{"compound": "rhombohedral Ga2 In2 N1 Sb3", "space_group": "R-3m", "method": "HSE06", "calculated bandgap [eV]": 0.00}
{"compound": "monoclinic Al6 Co2 Cu3 Ni1", "space_group": "Pm", "method": "PBEsol", "average volume per atom [Å³/atom]": 12.1}
{"compound": "orthorhombic AgCNS", "system": "under uniaxial strain of +2% in the [001] direction, other dimensions fixed", "method": "r2SCAN", "mean NN distance [Å]": 1.543, "minimum first-shell distance around C [Å]": 1.172, "maximum distance from C to its first-shell neighbors [Å]": 1.172}
{"compound": "monoclinic S4 Sn1 W1", "space_group": "Cm", "method": "r2SCAN", "remark": "doubtful: it includes the strain energy of another functional's geometry", "ΔEf [eV/atom]": -0.37}
{"compound": "Ag2CuInS4", "space_group": "Ama2", "method": "vdW-DF-cx", "remark": "doubtful: it includes the strain energy of another functional's geometry", "ΔEf [eV/atom]": -0.27}
{"compound": "orthorhombic As1 K2 Li1", "space_group": "Cmcm", "method": "HSE06", "average volume per atom [Å³/atom]": 30.5}
{"compound": "MoSnPt3Se10", "space_group": "P3m1", "method": "r2SCAN+rVV10", "ΔEf [eV/atom]": -0.41}
{"compound": "trigonal C3 Si2 Ti1", "space_group": "P3m1", "system": "at 6 gigapascals", "method": "PBEsol", "average volume per atom [Å³/atom]": 10.8}
{"compound": "rhombohedral Ag3 Sc3 Se8 V1", "space_group": "R-3m", "method": "HSE06", "remark": "doubtful", "average volume per atom [Å³/atom]": 22.8}
{"compound": "cubic B12 Zr1", "space_group": "Fm-3m", "method": "CHGNet 0.3.0 (machine-learned potential)", "softest optical mode frequency at q = 0 (negative if unstable) [1/cm]": 43.05}
{"compound": "monoclinic S4 Se2 V1 Zr2", "space_group": "Cm", "method": "r2SCAN+D3(BJ)", "mean distance between the vanadium site and the 6 closest atoms [Å]": 2.480}
{"compound": "trigonal Ag1 F3 Li2", "space_group": "P-3m1", "method": "r2SCAN", "remark": "doubtful", "harmonic mean of the directional hole effective masses [mₑ]": 2.983}
{"compound": "orthorhombic Co2 Ge1 Nb2 Si1", "space_group": "Pmc2_1", "method": "PET-OMat-S (machine-learned potential)", "softest optical mode frequency at q = 0 (negative if unstable) [1/cm]": 116.8}
{"compound": "orthorhombic Ga2 Sb2 Se3 Te3", "space_group": "Imm2", "method": "HSE06", "calculated bandgap [eV]": 0.00}
{"compound": "orthorhombic Nb1 Pd1 Si1", "space_group": "Pnma", "system": "-1.2% (010) biaxial strain", "method": "HSEsol+SOC", "remark": "doubtful: the average over energy may be far from the value at the Fermi level itself, and can even change the other way", "D(E) averaged from about 0.4 eV below to about 0.4 eV above EF [states/eV per atom]": 0.423}
{"compound": "rhombohedral Al5 As2 N3", "space_group": "R3m", "method": "r2SCAN", "remark": "doubtful: it includes the strain energy of another functional's geometry", "ΔEf [eV/atom]": -0.80}
{"compound": "orthorhombic Ag3 Au1 La2", "space_group": "Pmm2", "method": "SevenNet-0 (machine-learned potential)", "GH [GPa]": 16.53, "Young's modulus (Voigt–Reuss–Hill average) [GPa]": 45.45, "ν_VRH": 0.375, "longitudinal wave speed cL in a polycrystal [km s⁻¹]": 3.062, "polycrystalline transverse sound velocity [km s⁻¹]": 1.368, "Debye temperature from elastic wave velocities [K]": 157.1}
{"compound": "NbIrCu4", "space_group": "F-43m", "method": "LDA", "bulk modulus B0 [GPa]": 258}
{"compound": "hexagonal Cd1 Ni6 Zn1", "space_group": "P-6m2", "method": "PBEsol+DMFT", "largest long-lived d-shell local moment in the paramagnetic state [μ_B]": 0.250, "maximum instantaneous local moment of a d shell [μ_B]": 0.992, "quasi-particle mass in units of the bare band mass": 2.118}
{"compound": "TiMoP2", "space_group": "P63/mmc", "method": "r2SCAN", "ΔEf [eV/atom]": -0.98}
{"compound": "tetragonal Au1 Fe1 Y2", "space_group": "P4/mmm", "system": "+0.75% (001) biaxial strain", "method": "HSE06", "remark": "doubtful", "largest local magnetic moment (spin contribution) [μ_B]": 2.750}
{"compound": "LaHgSbS", "space_group": "R-3m", "system": "-2.4% biaxial strain in the (0001) plane", "method": "PET-OMat-S+D3(BJ) (machine-learned potential)", "average volume per atom [Å³/atom]": 27.3}
{"compound": "rhombohedral Cs1 Gd4 O8 Rb3", "space_group": "R-3m", "method": "HSE12", "average volume per atom [Å³/atom]": 18.1}
{"compound": "monoclinic Ir4 Mn1", "space_group": "C2/m", "system": "at 8 gigapascals", "method": "r2SCAN", "D(E) averaged from about 0.4 eV below to about 0.4 eV above EF [states/eV per atom]": 0.775, "largest local magnetic moment (spin contribution) [μ_B]": 3.458}